Computed values

DFT-r2SCAN predicts that CuSn2Sb3 in Cc (P = 1 GPa) has a lattice parameter along the a axis of 7.717 Å, a length of lattice vector b of 13.34 Å, a unit cell dimension c of 7.708 Å, a volumetric mass density of 5.923 g/cm^3, a mean NN distance of 2.620 Å and a minimum first-shell distance around Sb of 2.511 Å.

DFT-PBEsol predicts that GdH3 in P63/mmc (-2% biaxial strain in the (0001) plane) has a lattice parameter along the a axis of 3.607 Å, a unit cell dimension c of 6.609 Å, a volumetric mass density of 7.150 g/cm^3, a mean NN distance of 2.067 Å, a minimum first-shell distance around H of 2.051 Å and a first-shell H bond distance (max.) of 2.431 Å. In the lab, unstrained GdH3 (Na3As type, P63/mmc) shows a = 3.75, c = 6.69 Å. In the lab, unstrained GdH3 (P-3c1) shows a density of 6.57 g/cm³.

DFT-HSE06 predicts that silicon in C2/m ((010) biaxial strain, ε = +3.6%) has a lattice parameter along the a axis of 14.34 Å, a length of lattice vector b of 3.790 Å, a unit cell dimension c of 6.558 Å, a volumetric mass density of 2.108 g/cm^3, a mean NN distance of 2.377 Å and a minimum first-shell distance around Si of 2.346 Å. Measurements on unstrained Si (cubic, Fd-3m) find a density of 2.33 g/cm³ (298 K).

DFT-r2SCAN gives LaCo2B2 in I4/mmm (-1.5% uniaxial strain along [001]) a lattice parameter along the a axis of 3.594 Å, a unit cell dimension c of 10.10 Å, a volumetric mass density of 7.086 g/cm^3, a mean NN distance of 2.194 Å, a minimum first-shell distance around B of 1.978 Å and a first-shell B bond distance (max.) of 1.978 Å. Measurements on unstrained LaCo2B2 (I4/mmm) find a = 3.616 Å (298 K).

DFT-r2SCAN gives chrome carbide in P4/mbm ((110) biaxial strain, ε = +1%) a lattice parameter along the a axis of 5.212 Å, a unit cell dimension c of 3.128 Å, a volumetric mass density of 7.036 g/cm^3, a mean NN distance of 1.941 Å, a minimum first-shell distance around Cr of 2.107 Å and a first-shell Cr bond distance (max.) of 2.221 Å. In experiments on unstrained Cr3C2 (orthorhombic, Pnma), the density is 6.7 g/cm³ (X-ray density).

DFT-r2SCAN gives Ca2Pd6Ga in C2/m (under uniaxial strain of +2% in the [100] direction) a lattice parameter along the a axis of 9.902 Å, a length of lattice vector b of 5.642 Å, a unit cell dimension c of 6.060 Å, a volumetric mass density of 8.010 g/cm^3, a mean NN distance of 2.582 Å and a minimum first-shell distance around Pd of 2.462 Å.

DFT-PBEsol predicts that FeCo3Ni3 in R3m has a lattice parameter along the a axis of 2.446 Å, a unit cell dimension c of 42.41 Å, a volumetric mass density of 9.267 g/cm^3 and a mean NN distance of 2.446 Å.

DFT-r2SCAN gives Ta3VCo2 in Fmm2 a lattice parameter along the a axis of 4.903 Å, a length of lattice vector b of 8.468 Å, a unit cell dimension c of 8.457 Å, a volumetric mass density of 13.46 g/cm^3, a mean NN distance of 2.520 Å and a minimum first-shell distance around Co of 2.452 Å.